Task: estimate the hybrid DFT (HSE06) result for SnPtO4 (space group #65).
Answer: calculated band gap E_g 1.44 eV

Q: What does r²SCAN+U give for TiCrO4 (space group #14)?
A: The magnetization M is 0.33 μ_B/atom.

Task: estimate the DFT (r2SCAN) result for UFe8Al4 (space group I4/mmm).
Answer: absolute value of the spin moment μ_S at the U site (SOC included) 2.30 Bohr magnetons and total spin magnetization with SOC 16.02 μB per formula unit

Q: What does r²SCAN+rVV10 give for C9H15NO8 (space group P21)?
A: The formation energy relative to the convex hull is 194 meV atom⁻¹, the atomization energy per atom is 4.58 eV/atom and the mass per unit volume is 1.62 g/cc.

Q: What does DFT (r2SCAN) give for AgPt2PdSc4 (space group #166) (remark: metallic, and in good metals electrons carry most of the heat)?
A: The B/G ratio is 3.17, the P-wave velocity V_P is 4.50 km/s, the shear-wave speed c_s is 2.12 km/s, the average sound velocity is 2.39 km/s, the Debye temp. is 270 K and the κ_min is 0.70 W m⁻¹ K⁻¹.

Task: estimate the DFT (r2SCAN) result for RhCaGe (space group #14).
Answer: reflectance at 450 nm 48 %, reflectance at 550 nm 44 %, reflectance at 633 nm 50 % and reflectance at 650 nm 50 %

Task: estimate the r²SCAN+rVV10 result for ordered K0.5Li0.5TlCl4 (space group #82).
Answer: formation energy relative to the convex hull 48 meV atom⁻¹, atomization energy per atom 2.81 eV/atom, mass per unit volume 3.81 g/cc and DFT+SOC formation energy -1.321 eV/atom

Q: What does DFT (r2SCAN) give for Al5AgLa2 (space group #63)?
A: The σ_abs/V for a small spherical nanoparticle in water at λ = 400–700 nm is 12 μm²/μm³ and the σ_abs/V for a small spherical nanoparticle in water at λ = 700–1350 nm is 4.1 μm²/μm³.

Q: What does r²SCAN+U give for TiMnO4 (space group #14)?
A: The incompressibility is 235 GPa.

Task: estimate the DFT (r2SCAN) result for AlZnMg14 (space group #38).
Answer: σ_abs/V for a small spherical nanoparticle in water at λ = 400–700 nm 4.3 μm²/μm³ and σ_abs/V for a small spherical nanoparticle in water at λ = 700–1350 nm 1.1 μm²/μm³

Task: estimate the DFT (r2SCAN) result for NbTiB4 (space group #71).
Answer: mean atoms-in-molecules (AIM) charge on Ti 1.52 e, mean atoms-in-molecules (AIM) charge on Nb 1.43 e and mean atoms-in-molecules (AIM) charge on B -0.74 e

Q: What does DFT (r2SCAN) give for ZnFeZr2 (space group #123)?
A: The n(Zr 4d) per atom summed over filled states is 3.3, the barycentre of the filled part of the Zr 4d band referenced to the Fermi energy is -1.91 eV, the n(Fe 3d) per atom summed over filled states is 6.9, the barycentre of the filled part of the Fe 3d band referenced to the Fermi energy is -1.77 eV, the n(Zn 3d) per atom summed over filled states is 9.9 and the barycentre of the filled part of the Zn 3d band referenced to the Fermi energy is -7.22 eV.

Task: estimate the DFT (r2SCAN) result for CaPt2GeSi (space group P4/nmm).
Answer: σ_abs/V for a small spherical nanoparticle in water at λ = 400–700 nm 28 μm²/μm³ and σ_abs/V for a small spherical nanoparticle in water at λ = 700–1350 nm 5.0 μm²/μm³

Task: estimate the DFT (r2SCAN) result for Mn2Fe(CN)6 (space group P-31m).
Answer: m_n* parallel to the (001) plane 3.3 mₑ and c-axis electron effective mass 6.3 mₑ

Q: What does r²SCAN+U shifted to the HSE06 gap give for CoCuAg2O4 (space group #10)?
A: The long-wavelength refractive index is 2.90, the high-frequency dielectric constant is 8.42, the optical constant n at 589 nm is 3.48, the optical anisotropy Δn in the long-wavelength limit is 0.259, the birefringence (λ = 589 nm) is 0.541 and the optical absorption edge at 1 μm⁻¹ (direct transitions only) is 2.32 eV.

Task: estimate the DFT (r2SCAN) result for LaYC4 (space group C2/m).
Answer: n(La 5d) per atom summed over filled states 1.8, barycentre of the filled part of the La 5d band referenced to the Fermi energy -3.87 eV, n(La 4f) per atom summed over filled states 0.2, barycentre of the filled part of the La 4f band referenced to the Fermi energy -2.77 eV, n(Y 4d) per atom summed over filled states 1.7 and barycentre of the filled part of the Y 4d band referenced to the Fermi energy -3.99 eV

Task: estimate the DFT (r2SCAN) result for IrGaAl2 (space group Cmcm).
Answer: total DOS at the Fermi energy calculated with SOC 0.31 per eV per atom

Task: estimate the DFT (r2SCAN) result for CeBaCs2O4 (space group #10).
Answer: average Bader volume per Cs atom 32.3 Å3, average Bader volume per Ba atom 24.4 Å3, average Bader volume per Ce atom 16.9 Å3 and average Bader volume per O atom 16.5 Å3

Q: What does r²SCAN+U+rVV10 give for Fe2NiCsCl8 (space group #12)?
A: The V/N is 26.9 Å^3/atom.

Q: What does DFT (r2SCAN) give for PtFe4 (space group #87)?
A: The on-site magnetic moment m_Fe is 2.96 Bohr magnetons and the on-site magnetic moment m_Pt is 0.55 Bohr magnetons.

Q: What does r²SCAN+U give for MnCs2F5 (space group #123)?
A: The average Bader volume per Cs atom is 34.8 Å3, the average Bader volume per Mn atom is 7.5 Å3 and the average Bader volume per F atom is 15.5 Å3.

Q: What does DFT (r2SCAN) give for NpTl2O4 (space group #139)?
A: The NN Np–O separation is 1.89 Å and the NN Tl–O separation is 2.97 Å.

Task: estimate the r²SCAN+rVV10 result for Cd2RbCl5 (space group #63).
Answer: mean atoms-in-molecules (AIM) charge on Rb 0.87 e, mean atoms-in-molecules (AIM) charge on Cd 1.22 e and mean atoms-in-molecules (AIM) charge on Cl -0.66 e

Q: What does r²SCAN+rVV10 give for AlBa3O (space group #221)?
A: The EFG V_zz (Ba) is -14.8 ×10²¹ V/m², the EFG asymmetry parameter η at the Ba site is 0.00, the magnitude of e²qQ/h at the Ba site is 84.3 MHz, the maximum barium nuclear quadrupole resonance (NQR) frequency is 42.1 MHz, the EFG V_zz (Al) is 0.00 ×10²¹ V/m² and the EFG V_zz (O) is 0.00 ×10²¹ V/m².